crystal	space group	case	theory	remark	result
I1 N1 U1	-	two-dimensional structure	GAM	doubtful	density of states within about 0.4 eV of the Fermi energy 1.398 states/eV per atom; spin polarization around the Fermi energy 99.98 %
Mo1 Se10 Ta3 V1	R3m	-	r2SCAN meta-GGA	-	density of states within about 0.4 eV of the Fermi energy 0.309 states/eV per atom; spin polarization around the Fermi energy -10.68 %; largest single-site spin moment (m$_{max}$) 1.173 μ_B
Pd3Ag5	Cmmm	-	HSE06 hybrid DFT	-	density of states within about 0.4 eV of the Fermi energy 0.243 states/eV per atom
ScIr2Ga4	R-3m	-	r2SCAN+rVV10	-	density of states within about 0.4 eV of the Fermi energy 0.417 states/eV per atom
Ti2Pt2NiCuAl2	P-4m2	Zn substituting for Cu, 1 in 4	HSE06 hybrid DFT	-	density of states within about 0.4 eV of the Fermi energy 0.376 states/eV per atom
Cu1 F2 O2 Pb2	Fmmm	-	r2SCAN meta-GGA	-	density of states within about 0.4 eV of the Fermi energy 0.209 states/eV per atom
Ga3 Rh4 Sc1	Pmmm	-	DFT (PBEsol)	-	density of states within about 0.4 eV of the Fermi energy 0.298 states/eV per atom
Co4 Fe3 Ga1	P4/mmm	neutral gallium on the iron site (Ga$_{\mathrm{Fe}}$) (site 3 of 3), 32 atoms per supercell	DFT (PBEsol)	-	density of states within about 0.4 eV of the Fermi energy 0.639 states/eV per atom; spin polarization around the Fermi energy -36.70 %; total spin magnetic moment of the cell 52.47 μ_B; largest single-site spin moment (m$_{max}$) 2.791 μ_B